Computed values

Hf2Ta3V2C7 (space group R3m) / r2SCAN / density of states within about 0.4 eV of the Fermi level 0.339 states/eV per atom
Hg3SSe2 (space group Cmc21), (100) slab, thickness t = 19.2 Å / N12-SX / electron affinity 4.86 eV
LaIrAl (space group Pnma), neutral Al antisite on the La site (Al_{La}), 24-site supercell, all Δμ = 0 relative to the elemental phases / r2SCAN / formation energy 1.20 eV
Pb4Sn2S3Te3 (space group P3m1), substitutional Li on the Sn site (Li_{Sn}) (next to 3 S and 3 Te), 1/6 substitution / r2SCAN+rVV10 (remark: doubtful: the moment doesn't fit the electron count, so bands are partly filled on this k-mesh) / theoretical widest gap near the Fermi level 0.461 eV / theoretical gap between filled and empty levels 0.000 eV
Pd3SbO8 (space group R-3m), neutral He interstitial, 24-atom cell / r2SCAN / largest shift of a host atom 0.040 Å
Ta6Ga5 (space group P63/mmc), substitutional Al on the Ga site (Al_{Ga}) (next to 8 Ta), 1/20 substitution / PBEsol / substitution energy 0.20 eV
LaZnSi (space group P63/mmc), (11-20) slab, thickness t = 4.2 Å / PBEsol / work function 3.36 eV
scandium(III) selenide (space group P21/m), (010) slab, thickness t = 13.3 Å / HISS / electron affinity 4.10 eV
NiAs-type SnCu (space group P63/mmc), substitutional Ni on the Sn site (Ni_{Sn}), 1/16 substitution / HISS / density of states within about 0.4 eV of the Fermi level 0.271 states/eV per atom
Hf2Sn2S7Se (space group P3m1), substitutional Pb on the Sn site (Pb_{Sn}) (next to 6 S), 1/6 substitution / rev-vdW-DF2 / theoretical widest gap near the Fermi level 0.323 eV / theoretical gap between filled and empty levels 0.323 eV
MoPd7 (space group I4/mmm), (100) slab, thickness t = 9.7 Å / HSE06 / density of states within about 0.2 eV of the Fermi level 0.524 states/eV per atom
VMo2CrO6 (space group R3), substitutional W on the Cr site (W_{Cr}), 1/4 substitution / vdW-DF-cx (remark: doubtful) / net spin moment of the cell 0.002 μB / largest spin moment on one atom 0.001 μB